DFT results

compound & system & functional & remark & result \\
\hline
a 2-atom Ir cluster on Si(111), with one H on each top Si atom & lowest form found, including any reaction with the surface & rev-vdW-DF2 & the same calculation in r2SCAN+rVV10 missed its lab check; it reacts with the surface, and a lower structure may well be missing & binding energy per atom against isolated adatoms (positive if bound) 0.65 eV; energy per atom relative to the bulk metal 1.71 eV; binding energy per atom against free atoms (positive if bound) 6.00 eV \\
gaseous SiBr(NMe2)2 & name: bromobis(dimethylamido)silicon & ωB97M-V//ωB97X-D3(BJ) & - & change in the cation's energy on relaxing from the neutral's geometry -1.46 eV; change in the anion's energy on relaxing from the neutral's geometry -0.96 eV \\
amorphous InGaZnO$_4$ generated with a cooling rate of 270 K/ps & H atom (neighbours Zn at 1.79 Å (which has 4 O); nearest O at 2.00 and 2.31 Å) with the most spin in its sphere at interstitial H (charge 0; as H on metal; nearest metals Zn at 1.8 Å, Ga at 2.3 Å, Zn at 2.4 Å, Ga at 2.5 Å and Ga at 3.3 Å) & LAK on r2SCAN geometries & a learned potential made the glass; the structure isn't a minimum in HSE06; this form is never the stable one in HSE06 & net s spin on the atom (in its PAW sphere) 0.262 electrons \\
amorphous TiO2 with 4.1 OH per nm², carrying the product of O-H* + MoF6 → O-MoF5* + HF (with that O pulled off the surface in the product's settled form) & H2 adsorbed, lateral cell area 1.46 nm², under 10 Pa of gas & transition-state theory on r2SCAN+rVV10 & not checked against measurements; one patch of a glass that a learned potential made; the precursor's own reaction is doubtful; the reference surface relaxed to a lower form & log10 of the equilibrium fractional coverage by the intact molecule, ignoring reactions (250 °C) -6.9 \\